formula & space group & system & theory & calculated band gap [eV] \\
\hline
intermetallic BaAg2 (11-20) surface & P6/mmm, hexagonal & 12.0 Å thick & HSE06 & 0.00 \\
HfTaNb2S8 (hafnium tantalum niobium sulfide) & C2/m, monoclinic & 2D form, 1-layer slab & rev-vdW-DF2 & 0.00 \\
intermetallic BaSrMg5Ag5 & Pmmm, orthorhombic & - & BEEF-vdW & 0.00 \\
intermetallic MnCo3 (11-20) surface & P-6m2, hexagonal & 6.1 Å thick & r²SCAN & 0.00 \\
intermetallic Au2Ag3 (1 0 0) surface & Fdd2, orthorhombic & 9.7 Å thick & HSE06 & 0.00 \\
Mg2SSe & Pmn21, orthorhombic & - & HSEsol & 3.67 \\
YScSe2 & P-3m1 & (11-20) surface, 9.5 Å film & HISS & 0.00 \\
BaNiGe & - & (001) film, about 8 Å thick (on the ordered crystal's own axes), with Sn for the outermost Ge & PBEsol & 0.00 \\
AlPtPd2 & C2/m & - & HSE06 & 0.00 \\
Cd4S3Se & Cm, monoclinic & - & evGW0@r2SCAN & 1.75 \\
intermetallic CuAuLi8 & I41/a, tetragonal & - & r²SCAN & 0.00 \\
intermetallic Ti2RuAu & P4/mmm, tetragonal & - & r2SCAN+SOC & 0.00 \\
intermetallic Nb2FeNiSn2 & I-42d, tetragonal & - & r²SCAN & 0.54 \\
Ba2CaScTi2O9 & P-3m1, trigonal & - & HSE06 & 0.00 \\
CsAuTeSe2 (0 0 1) surface & C2/c, monoclinic & 14.5 Å thick & HSE06 & 2.20 \\
Cu4Al2InGaO8 & C2/m, monoclinic & - & HSE06 & 2.73 \\